Calculated properties

Formula	Space group	System	Theory	Remark	Result	experimental value
tetragonal MgPd4Cu4	#139	-	PBEsol	-	electronic DOS in a window of about ±0.2 eV centered on the Fermi energy 0.365 states/eV per atom	-
cubic CrAl12	#204	-	AM05	-	atomic volume 15.9 A^3/atom	-
cubic WGa12	#204	-	optB88-vdW	-	electronic DOS in a window of about ±0.4 eV centered on the Fermi energy 0.309 states/eV per atom	-
cubic MoPt3	#221	+0.75% isotropic strain within the (001) plane	SevenNet-0 (machine-learned potential)	-	atomic volume 15.8 A^3/atom	-
tetragonal Nb5Cd2	#139	-	r2SCAN	-	electronic DOS in a window of about ±0.2 eV centered on the Fermi energy 0.804 states/eV per atom	-
Bi5SeS4	Immm	-	PBEsol	-	electronic DOS in a window of about ±0.2 eV centered on the Fermi energy 0.537 states/eV per atom	-
rhombohedral Pb5Mg2Se2Te5	#160	+1% isotropic strain within the (0001) plane	SevenNet-0 (machine-learned potential)	-	atomic volume 31.4 A^3/atom	-
triclinic Li2HAsS4	#1	keeping the Li2HPS4 lattice	HSE06	-	calculated lowest direct bandgap 3.250 eV; hole effective mass (harmonic mean over directions) 1.453 m₀	-
rhombohedral Hf3In2	#166	at 2 GPa	SevenNet-0 (machine-learned potential)	-	atomic volume 21.6 A^3/atom	-
orthorhombic CrIrTe	#63	-	SCAN+rVV10	-	atomic volume 19.7 A^3/atom	-
cubic Pb3HgS4	#215	-	r2SCAN-L	-	calculated lowest direct bandgap 1.471 eV	-
tetragonal UPdSb2	#129	+2% isotropic strain within the (001) plane	PBEsol	-	net magnetic moment μ 0.00 μB/atom	-
tetragonal BaCdAsF	#129	uniaxial strain ε = -1.5% along [001]	LDA	-	hole effective mass (harmonic mean over directions) 0.342 m₀; energy difference ΔE with respect to the unstrained lattice 0.682 meV atom⁻¹; stress along the uniaxial loading direction (positive for tension) -0.660 GPa	-
tetragonal MgGeZn2O4	#121	-	MACE-MPA-0 (machine-learned potential)	-	C11 132.0 GPa; C12 95.88 GPa; C13 93.92 GPa; C33 124.5 GPa; C44 -620.8 GPa	-
rhombohedral In2Ga2PSb3	#160	-	PET-OMAD-S (machine-learned potential)	-	formation energy from the elements -0.08 eV atom⁻¹	-
orthorhombic Ba2CoCuN2	#47	-	r2SCAN	-	net magnetic moment μ 0.00 μB/atom	-
orthorhombic ZnSnAs2	#25	-	HSE06	-	calculated energy band gap 0.52 eV	ZnSnAs2 (sphalerite): band gap = 0.7 eV (298 K, high-temperature form, approximate)
cubic NbPt2Al	#225	keeping the NbRu2Al lattice	LDA	-	calculated energy band gap 0.00 eV	-
rhombohedral Pd2Te3	#166	-	rVV10	-	formation energy from the elements -0.25 eV atom⁻¹	-
Fe3GaAl2	P4/mmm	-	r2SCAN	doubtful: it relaxed to a cell whose proportions differ from the given one's by over 8%	net magnetic moment μ 1.02 μB/atom	-
trigonal KMgIrCl6	#149	-	optB88-vdW	doubtful	conduction-band effective mass 6.01 m₀	-
hexagonal TaAg5	#189	-	PET-OMat-S (machine-learned potential)	-	lowest optical phonon frequency at Γ (imaginary shown as negative) 66.26 1/cm	-
tetragonal Mg3Lu4Al	#123	-1.2% isotropic strain within the (001) plane	LDA	-	calculated energy band gap 0.00 eV	-
Co3Ni2	R-3m	-	PBEsol+DMFT	-	long-time d-shell moment in the paramagnet (maximum over sites) 0.840 Bohr magnetons; largest equal-time local magnetic moment of any d shell 1.643 Bohr magnetons; ratio of the quasiparticle effective mass to the band mass 2.248	-